At the BEEF-vdW level, GeCr$_2$VSe$_4$S$_2$ [P1] shows a DOS near E$_F$ (about ±0.4 eV) of 0.424 states/eV per atom, a spin polarisation near the Fermi level of 63.12 % and a largest on-site spin moment of 2.859 μB.

According to HSE06, a neutral S-on-P antisite in Y6SnP2S3 [P-1] (36-atom cell) has a DOS near E$_F$ (about ±0.4 eV) of 0.274 states/eV per atom.

According to PBEsol, the V$_{\mathrm{S}}$[0] defect (site 3 of 3) in Y$_8$P$_3$S$_4$ [C2/m] (periodic cell with 30 atoms) has a DOS near E$_F$ (about ±0.4 eV) of 0.412 states/eV per atom.

According to LDA, the Si$_{\mathrm{Ga}}$ defect (8-fold site) in Ga$_3$PdPt$_4$Sr$_2$ [P-4m2] (1/12 substitution) has a DOS near E$_F$ (about ±0.4 eV) of 0.440 states/eV per atom.

At the HSE06 level, the V$_{\mathrm{Zn}}$[0] defect (5-fold site) in Ga$_4$Zn$_3$Ca$_2$Si [P-4m2] (periodic cell with 30 atoms) shows a DOS near E$_F$ (about ±0.4 eV) of 0.245 states/eV per atom.

At the PBEsol level, ZnNiRuHf [Pmmm] shows a DOS near E$_F$ (about ±0.4 eV) of 0.261 states/eV per atom, a G$_H$ of 80.42 GPa, a Hill-averaged Young's modulus of 211.4 GPa and a polycrystalline Poisson's ratio ν (Hill average) of 0.314.

According to r2SCAN+SOC, CaNb11Au4 [C2] (middle pair) has a DOS near E$_F$ (about ±0.4 eV) of 0.954 states/eV per atom.

At the PBEsol level, the Ga$_{\mathrm{i}}$[0] defect in Ga$_4$InPSb$_4$ [R3m] (periodic cell with 30 atoms) (remark: doubtful: it relaxed to a cell whose proportions differ from the given one's by over 8%) shows a DOS near E$_F$ (about ±0.4 eV) of 0.179 states/eV per atom.

At the rev-vdW-DF2 level, Br substituting for Se (site 3 of 3) in TaW3S5Se3 [P1] (1 in 6) shows a DOS near E$_F$ (about ±0.4 eV) of 0.247 states/eV per atom.

According to PBEsol, a vanadium-on-Ta substitution in GaMn$_2$Ta [P4/mmm] (1/8 substitution) (remark: doubtful) has a DOS near E$_F$ (about ±0.4 eV) of 0.693 states/eV per atom, a spin polarisation near the Fermi level of -58.84 %, a total magnetic moment per cell of 16.46 μB and a largest on-site spin moment of 1.340 μB.

According to GFN1-xTB (tight binding), the Ga$_{\mathrm{Si}}$ defect (site 1 of 2) in Ge$_3$Si$_2$C [P3m1] (1/18 substitution) has a DOS near E$_F$ (about ±0.4 eV) of 0.132 states/eV per atom.

According to LDA, the As$_{\mathrm{Sn}}$ defect (6-fold site) in Sn$_2$Ni$_3$ [C2/m] (1/12 substitution) has a DOS near E$_F$ (about ±0.4 eV) of 0.585 states/eV per atom.

According to r²SCAN, the Ta$_{\mathrm{Sc}}$ defect (next to 2 Hf, 9 Sc and 1 Zr) in ZrHf$_2$Sc$_8$ [P-1] (1/24 substitution) has a DOS near E$_F$ (about ±0.4 eV) of 1.423 states/eV per atom.

According to r2SCAN-L, the Ru$_{\mathrm{Co}}$ defect (site 2 of 4) in Co$_7$Rh$_3$ [P-6m2] (4.76% Ru-doped) has a DOS near E$_F$ (about ±0.4 eV) of 1.061 states/eV per atom, a spin polarisation near the Fermi level of -30.24 %, a total magnetic moment per cell of 41.63 μB and a largest on-site spin moment of 1.863 μB.

According to MS0, the Sb$_{\mathrm{Se}}$ defect in 2Ha-tantalum diselenide (6.25% Sb-doped) (remark: doubtful: the cells may differ in a second way, such as a distortion that only some of them made, so their differences needn't come from the stated change) has a DOS near E$_F$ (about ±0.4 eV) of 0.636 states/eV per atom.

According to r²SCAN, the C$_{\mathrm{N}}$ defect in InTi$_2$N [R3m] (1/7 substitution) (remark: doubtful: the average over energy may be far from the value at the Fermi level itself, and can even change the other way) has a DOS near E$_F$ (about ±0.4 eV) of 0.502 states/eV per atom.

According to r²SCAN, Zn substituting for Sn in Pd6AlSn2 [P-62m] (8.33% Zn) has a DOS near E$_F$ (about ±0.4 eV) of 0.333 states/eV per atom.

According to MGGAC, Ge substituting for Si (site 7 of 10) in Sn2Si5 [P1] (1 in 20) has a DOS near E$_F$ (about ±0.4 eV) of 0.039 states/eV per atom.

According to BEEF-vdW, WN [Cmcm] has a DOS near E$_F$ (about ±0.4 eV) of 0.332 states/eV per atom.

According to r²SCAN, the In$_{\mathrm{Ga}}$ defect in GaNiTi$_4$N$_2$ [P-6m2] (1/4 substitution) has a DOS near E$_F$ (about ±0.4 eV) of 0.606 states/eV per atom.

At the PBEsol level, SnCoTi$_4$ [P4/mcc] shows a DOS near E$_F$ (about ±0.4 eV) of 1.306 states/eV per atom, a G$_H$ of 43.67 GPa, a Hill-averaged Young's modulus of 117.4 GPa, an elastic stiffness coefficient c$_{11}$ of 179.0 GPa, an elastic stiffness coefficient c$_{12}$ of 109.4 GPa and an elastic stiffness coefficient c$_{13}$ of 76.74 GPa.

At the LDA level, the Sb$_{\mathrm{Bi}}$ defect in BiInMg$_2$ [P4/mmm] (1/8 substitution) shows a DOS near E$_F$ (about ±0.4 eV) of 0.397 states/eV per atom.

At the BEEF-vdW level, the Cu$_{\mathrm{Zn}}$ defect in Zn$_2$AgMg$_5$ [Fmmm] (1/8 substitution) shows a DOS near E$_F$ (about ±0.4 eV) of 0.335 states/eV per atom.

According to r²SCAN, Zr substituting for Ca in CaAgZn4 [F-43m] (1 in 4) has a DOS near E$_F$ (about ±0.4 eV) of 0.408 states/eV per atom.